Computed values

With DFT (r2SCAN), we obtain for Zn3WO6 (C2, no. 5) an enthalpy of formation of -1.89 eV per atom.
With r2SCAN+U+rVV10, we obtain for NiW2O7 (Pnna, no. 52) a calculated density of 7.95 g cm⁻³ and a ΔE vs. competing phases of 69 meV per atom.
With a fit to the RPA's screening (on r2SCAN's bands), we obtain for RbBF4 (Pnma) a reciprocal screening length of 1.45 Å⁻¹.
Calculations on Pt2Se (Pm-3n, no. 223) with r2SCAN+rVV10 yield a magnetization M of 0.00 μB/atom.